Simulation summary

## pristine Cu(111), reaction Si(OH)(OtBu)3 → C12H27O4Si* + H* (by C-H scission; Si(OH)(OtBu)3 = tris(tert-butoxy)(hydroxy)silane), 1.48 nm² supercell
r²SCAN+rVV10 results
remark: not checked against measurements
ΔEr for forming the adsorbed products from the non-interacting reactants, with the surface annealed: -0.69 eV

## OH-terminated a-WO3 (4.1 OH/nm²) as a model for tungsten native oxide, reaction O-H* + MoO2Cl2 → O-MoO2Cl* + HCl at a full inhibitor layer of trimethoxy(propyl)silane (bound by Si(nPr)(OMe)3 + H* → SiC5H13O2* + CH4O; 2.0 per nm²), less one molecule per cell,, 1.46 nm² supercell
HSE06-D3(BJ)//r²SCAN+rVV10 results
remark: not checked against measurements; one patch of a glass that a learned potential made
adsorbed-product state energy with respect to the isolated reactants: -0.58 eV

## native-oxide model for ruthenium consisting of a disordered RuO2 layer on Ru(0001) with 3.8 OH per square nanometre, reaction MoCl5 → MoCl4* + Cl* at a full inhibitor layer of aniline (bound by aniline + OH* → C6H6N* + H2O; 3.8 per nm²), 1.57 nm² supercell
rev-vdW-DF2//r²SCAN+rVV10 results
remark: not checked against measurements; its electronic state is in doubt; one patch of a glass that a learned potential made
adsorbed-product state energy with respect to the isolated reactants: -0.53 eV

## OH-terminated amorphous HfO2 (6.7 OH nm⁻²), reaction [C6H6N]* + ZrCl4 → Cl* + [C6H6N]ZrCl3 at a full inhibitor layer of aniline (bound by aniline + OH* → C6H6N* + H2O; 4.2 per nm²), less one molecule per cell,, 1.19 nm² supercell
ωB97M-V//r²SCAN+rVV10 results
remark: not checked against measurements; one patch of a glass that a learned potential made
reaction energy between isolated reactants and isolated products: 0.19 eV